DFT results

HSE06 hybrid DFT predicts that Mn1 Rb2 Se6 Zr2 (C2/m) has a calculated least direct gap of 1.83 eV. HSE06 hybrid DFT predicts that Ge1 O5 P1 V1 (P-1) has a calculated least direct gap of 2.98 eV. HSE06 hybrid DFT gives As3 Ge2 Si1 (C2/m) a calculated least direct gap of 1.04 eV and a calculated band gap with spin-orbit coupling of 1.03 eV. r²SCAN+U predicts that Li6 Mn1 O24 P6 V3 (P1) has a calculated least direct gap of 0.54 eV. HSE06 hybrid DFT predicts that B3 Ca4 Er1 O10 (Cm) (remark: 4f levels left out) has a calculated least direct gap of 6.25 eV. HSE06 hybrid DFT gives Zn2FeWO6 (P21/c) a calculated least direct gap of 2.12 eV and a calculated band gap with spin-orbit coupling of 2.04 eV. HSE06 hybrid DFT gives C13H11BrN2O3S (P21) a calculated least direct gap of 2.95 eV and a calculated band gap with spin-orbit coupling of 2.95 eV. r²SCAN+rVV10 gives Cs2LiTiSb2 (Ibam) a calculated least direct gap of 0.68 eV and a calculated band gap with spin-orbit coupling of 0.68 eV.